Computed values

PBEsol at r2SCAN's lattice gives a defect pair of Be incorporated on the Ga sublattice and Se incorporated on the As sublattice in gallium monoarsenide (GaAs) (charge 0, C3v symmetry, local vibrational mode: the highest of 2, 2-fold degenerate) a harmonic frequency calculated in the 64-atom host supercell with one k-point of 489 cm⁻¹.
one-shot HSE06 on r2SCAN+rVV10 orbitals and geometries gives a vacuum-separated Hf₀.₅Zr₀.₅O₂ (001) slab containing 6 cation layers and constructed from the monoclinic structure (space group P21/c) (Hf and Zr alternating by plane, 2×1 in-plane cell, bare surfaces, substitutional Dy on Hf (2) and O vacancies (1) per 53 Å² cell, dopants in the outermost cation layer at the face with the lower undoped vacuum level) (remark: not checked against measurements; the k-mesh can miss a band edge; 4f levels left out) an ionisation energy at the face with the higher vacuum level before doping of 8.59 eV, an ionisation energy at the face with the lower vacuum level before doping of 7.46 eV, an EA at the face with the higher vacuum level prior to doping of 3.48 eV, a χ at the face whose vacuum level was lower before doping of 2.36 eV and a computed band-gap energy (counting any surface states) of 5.1 eV.
r2SCAN+rVV10//rev-vdW-DF2 predicts that adsorbed SiI₃CH₃ on Si/Ti-terminated Ti₅Si₃(0001) (remark: the same calculation in rev-vdW-DF2 missed its lab check; run without spin, with rev-vdW-DF2's change with spin added; the program warned about an electronic state; some starts fell apart, so it may be short-lived) has an adsorption energy, with more negative values meaning stronger binding of -1.80 eV and a formation energy with CH₄(g), SiH₄(g), HI(g) and H₂(g) as reference species of -3.83 eV.
HSE gives a Si vacancy with added 2 H near the interface of SiO2 on the polar faces of 4H-SiC (depth 0.7 Å in the 4H-SiC, SiO₂ on Si-face (0001), interface 1) (remark: one site in one model; the defect moves or rebonds away from this site; includes a wider rearrangement of the stack; not checked against measurements) a binding energy (positive if bound) relative to 2 separate atoms of interstitial H 7.0 Å into the 4H-SiC (Fermi level at mid-gap of 4H-SiC) of 6.59 eV.
rev-vdW-DF2 gives B at a subsurface interstitial site of W(100) (1.2 B/nm², most stable site at depth ≤ 2.15 Å) (remark: this method missed its lab check on pure metals; a host atom moved far off its site) an incorporation energy of B with μ_B = E(BH₃) − 3/2 E(H₂) (gas-phase molecules, negative when exothermic) of -0.76 eV and an energy with respect to surface-adsorbed B of 1.72 eV.
RPBE predicts that an isolated Pd atom adsorbed at the B-type ledge of Pt(111) (triangular microfacet geometry) (remark: the program warned about an electronic state) has an adsorption energy difference between the foot of the step and the terrace (step minus terrace, negative if the step is favored) of -0.452 eV.
DLPNO-CCSD(T)/CBS//B3LYP-D4 plus ωB97M-V/SMD solvation predicts that the reaction Si(OH)(CH₃)(OSiH₃)₂ + H₃PO₄ → CH₄ + Si(OH)(OSiH₃)₂(OP(O)(OH)₂) in water (undissociated species, c = 1 mol/L, pure H2O as implicit solvent only) (remark: checked against only a few measurements) has a G(products) − G(reactants) at 25 °C of -94.1 kJ/mol.
r2SCAN+rVV10 predicts that the reaction Y-O-H* + SiCl4 → Y-O-SiCl3* + HCl (next cycle's ligand exchange; following O-H* + YCp3 → O-Y(C5H5)2* + CpH and then O-Y(C5H5)2* + H2O → O-Y(C5H5)(OH)* + CpH and then O-Y(C5H5)(OH)* + H2O → O-Y(OH)2* + CpH; the grafted Y is bonded to three O and one OH of the surface) on α-cristobalite SiO2(101) with 4.9 single silanols per nm² (1.63 nm² cell) (remark: not checked against measurements; a surface group had already gained or lost an atom, unlike in the equation; the starting fragment isn't quite the equation's) has a pre-reaction adsorption energy (negative = energetically favorable) of -1.13 eV, a reaction energy with reactants and products at infinite separation of -1.10 eV, a ΔE (separated reactants → adsorbed products, before desorption) of -1.63 eV and an energy of desorption of the volatile reaction product of 0.53 eV.
r2SCAN ΔSCF on r2SCAN+rVV10 geometries predicts that a C atom (bonded to 3 H and Al; C-Al 1.99 Å) of intact adsorbed AlMe3 on bare, unpassivated (-111) surface of the monoclinic polymorph of HfO₂ (coverage 0.76 × 10¹⁴ cm⁻²) (remark: not checked against measurements) has a chemical shift of the carbon 1s binding energy relative to carbon bound to 3 H and Al in vapour-phase trimethylaluminium of -1.18 eV, an initial-state contribution to ΔEB(C 1s), referenced to the C site with one Al and 3 H neighbors in Al(CH3)3(g) of 0.08 eV and a screening contribution to the C 1s CLS relative to gas-phase trimethylaluminum (C bonded to 3 H and Al) of -1.26 eV.
finite-field PBEsol gives those unreacted Si-H bonds that were held in place (9 per cell) around the step Cl* + H* → HCl(g) (at two top atoms that face each other across a trough (Ge-Cl and Ge-H)) on otherwise H-covered Si(110) (1.3 nm² cell) (remark: not checked against measurements; each bond is taken as a local mode) a total integrated IR intensity of their stretching bands before the step (out-of-plane polarization) of 54 km/mol.
LAK with a full core hole on r2SCAN geometries gives an O atom (of a hydroxyl; neighbours In at 2.29 Å (which has 6 O), In at 2.40 Å (6 O), In at 2.44 Å (6 O); H at 0.981 Å; 0.98 Å from the defect) at interstitial H (charge +1; as a hydroxyl; nearest metals In at 2.5 Å, In at 2.7 Å, In at 2.9 Å, In at 3.2 Å and In at 3.3 Å) in amorphous ternary oxide containing indium and gallium in a mole ratio of 3 to 1 (remark: such values missed their lab check; a learned potential made the glass) an E_onset(with defect) − E_onset(without defect) for the same atom's O K-edge absorption of 1.91 eV and a shift in the center of gravity of the O K-edge absorption relative to the same atom without the defect of 1.25 eV.
HSE06 on r2SCAN geometries gives an In atom (bonded to 6 O; to 5 O without the defect; 2.62 Å from the defect) at two interstitial H from a split H2 (charge 0; as one H on metal and a hydroxyl; the metals nearest to either H are In at 1.8 Å, In at 2.6 Å, In at 2.6 Å, In at 2.6 Å and In at 2.7 Å) in amorphous In-Ga-Zn oxide (In:Ga:Zn = 4:1:1) (remark: such values missed their lab check, which had only other elements; a learned potential made the glass) a C_Q (e²qQ/h) of ¹¹⁵In of -168 MHz.